Simulation summary

With r²SCAN+rVV10, we obtain for the band of the rock of CH3 bonded to C (the 2nd highest in wavenumber of 4 such; 4 modes per cell) at the reacting site after the step O-H* + Mo(NtBu)2(NMe2)2 → O-Mo(NtBu)2(NMe2)* + HNMe2 on low-cristobalite SiO2(101) (single-silanol coverage: 4.9 nm⁻²) (A_cell = 1.6 nm²) (remark: such values missed their lab check in r2SCAN+rVV10; the product may have lower forms) a harmonic wavenumber of the band's lowest mode of 1037 cm-1 and a harmonic wavenumber of the band's highest mode of 1042 cm-1.
With r²SCAN+rVV10, we obtain for the band of the rock of NH2 bonded to Si (3 modes per cell) at the reacting site after the step N-H* + Hf(MeCp)2Me(OMe) → N-Hf(MeCp)2(OMe)* + CH4 on β-Si3N4(0001) with 6.0 NH2 and 6.0 NH per nm² (1.5 nm² cell) (remark: such values missed their lab check in r2SCAN+rVV10; the product may have lower forms) a harmonic wavenumber of the band's lowest mode of 893 cm-1, a harmonic wavenumber of the band's highest mode of 914 cm-1, a harmonic wavenumber (as seen by a field normal to the surface) of 893 cm-1 and a harmonic wavenumber (as seen by a field parallel to the surface) of 899 cm-1.
With r²SCAN+rVV10, we obtain for the band of the symmetric C-H stretch of CH3 bonded to N (3 modes per cell) at the reacting site after the step Si-H* + Hf(NEtMe)4 → Si-Hf(NEtMe)3* + HNEtMe on Si(100)-(2×1), with one H on each dimer atom (1.2 nm² cell) (remark: the product may have lower forms) a harmonic wavenumber of the band's lowest mode of 2926 cm-1 and a harmonic wavenumber of the band's highest mode of 2954 cm-1.